Computed values

When a neutral vacant Ge site (VGe) (site 3 of 5) in ordered Si0.5Ge2.5N4 (Pm) (28-atom cell) is calculated with DFT-PBEsol (remark: doubtful: the cell isn't fully relaxed), the total spin magnetic moment of the cell is 3.722 Bohr magnetons and the largest atomic spin magnetic moment is 0.701 Bohr magnetons.
When a substitutional Si impurity at the P site (SiP) in hexagonal trisodium phosphide (P63/mmc) (1 in 6) is calculated with DFT-PBE, the total spin magnetic moment of the cell is 1 Bohr magnetons and the largest atomic spin magnetic moment is 0.628 Bohr magnetons.
We ran DFT (LDA) on a substitutional Ag impurity at the Cd site (AgCd) in ordered Mg0.25Cd0.25Zn0.5O (Amm2) (1 in 4) and found that its total spin magnetic moment of the cell is 1 Bohr magnetons and its largest atomic spin magnetic moment is 0.298 Bohr magnetons.
When a neutral vacant Na site (Va_Na) in Na3H6VO7 (R3) (34-atom cell) is calculated with DFT-PBE (remark: doubtful), the total spin magnetic moment of the cell is 0.999 Bohr magnetons.
We ran DFT (r2SCAN) on a substitutional O impurity at the F site (OF) in rhombohedral ferric fluoride (R-3c) (1 in 24) (remark: not the ground state) and found that its total spin magnetic moment of the cell is 39 Bohr magnetons and its largest atomic spin magnetic moment is 4.327 Bohr magnetons.
We ran DFT-PBE on Cd substituting for Al in In2AlGaO6 (R3) (1 in 4) and found that its total spin magnetic moment of the cell is 1 Bohr magnetons and its largest atomic spin magnetic moment is 0.085 Bohr magnetons.
When a neutral vacant Cs site (VCs) in Cs2FeCdC6N6 (Fm-3m) (32-atom cell) is calculated with RPBE, the total spin magnetic moment of the cell is 1 Bohr magnetons and the largest atomic spin magnetic moment is 0.473 Bohr magnetons.
When a substitutional P impurity at the Te site (PTe) (site 2 of 2) in Cd6SSe3Te2 (P3m1) (1 in 6) is calculated with DFT-PBEsol (remark: doubtful), the total spin magnetic moment of the cell is 0.195 Bohr magnetons and the largest atomic spin magnetic moment is 0.024 Bohr magnetons.
We ran DFT-PBE on a substitutional N impurity at the O site (NO) (site 1 of 6) in ordered Ba1.5Sr1.5P2O8 (C2/m) (1 in 16) and found that its total spin magnetic moment of the cell is 1 Bohr magnetons and its largest atomic spin magnetic moment is 0.502 Bohr magnetons.
We ran DFT (r2SCAN) on a neutral vacant Ti site (VTi) (site 2 of 2) in ordered Zr0.25Ti0.75O2 (C222) (36-atom cell) (remark: doubtful) and found that its total spin magnetic moment of the cell is 4 Bohr magnetons.
When a substitutional N impurity at the O site (NO) (site 4 of 8) in Cd3Ga2SnO8 (Cm) (6.25% N) is calculated with BLYP, the total spin magnetic moment of the cell is 1.062 Bohr magnetons and the largest atomic spin magnetic moment is 0.603 Bohr magnetons.
We ran DFT-PBE on a substitutional Au impurity at the Mg site (AuMg) in rutile magnesium difluoride (under +1.5% of biaxial strain in the (001) plane, 1 in 8) and found that its total spin magnetic moment of the cell is 1 Bohr magnetons and its largest atomic spin magnetic moment is 0.646 Bohr magnetons.
When a substitutional P impurity at the S site (PS) (site 1 of 3) in ordered HfS1.5Se0.5 (P3m1) (1 in 12) is calculated with r2SCAN+rVV10 (remark: doubtful), the total spin magnetic moment of the cell is 0.221 Bohr magnetons and the largest atomic spin magnetic moment is 0.041 Bohr magnetons.
When a neutral vacant Na site (VNa) (site 1 of 4) in Na4SiO4 (tetrasodium silicate) (P-1) (36-atom cell) is calculated with PBE+D3, the total spin magnetic moment of the cell is 1 Bohr magnetons and the largest atomic spin magnetic moment is 0.085 Bohr magnetons.
We ran hybrid DFT (HSE06) on a neutral vacant Si site (VSi) in ordered Si0.5Ge0.5 (P3m1) (36-atom cell) (remark: doubtful) and found that its total spin magnetic moment of the cell is 0.000 Bohr magnetons.
We ran r2SCAN+rVV10 on a neutral vacant N site (VN) (site 5 of 6) in InGaAl4N6 (Cm) (36-atom cell) and found that its total spin magnetic moment of the cell is 1 Bohr magnetons and its largest atomic spin magnetic moment is 0.084 Bohr magnetons.